Simulation summary

| Formula | System | Functional | Remark | Result |
|---|---|---|---|---|
| H:Ge(100)-(2×1) with one Ge–H bond per dimer atom | ordered monolayer of the alkene C9H10 (Ge-H* + R-CH=CH2 → Ge-CH2CH2R*, R = benzyl), 3.13 molecules per nm², 2 per cell | rev-vdW-DF2 | - | mean number of adsorbate–substrate bonds 1 per molecule; bond length ⟨r(C_mol–Ge_surf)⟩ 2.00 angstrom |
| 4H-SiC(0001), with one OH on each top Si atom | ordered monolayer of the silanetriol C2H8O3Si (O-H* + R-Si(OH)3 → O-Si(OH)2R* + H2O, R = ethyl), 3.49 molecules per nm², 2 per cell | rev-vdW-DF2 | on the hexagonally stacked one of this polytype's two terraces; the silanes aren't cross-linked | mean number of adsorbate–substrate bonds 1 per molecule; bond length ⟨r(Si_mol–O_surf)⟩ 1.67 angstrom |
| rutile GeO2, clean (110) surface | ordered monolayer of the phosphonic acid C6H7O3P (R-PO(OH)2 → RPO3H* + H*, R = phenyl, H* on a surface anion), 2.8 molecules per nm², 1 per cell | rev-vdW-DF2 | sensitive to the slab's thickness | mean number of adsorbate–substrate bonds 2 per molecule; bond length ⟨r(O_mol–Ge_surf)⟩ 1.97 angstrom |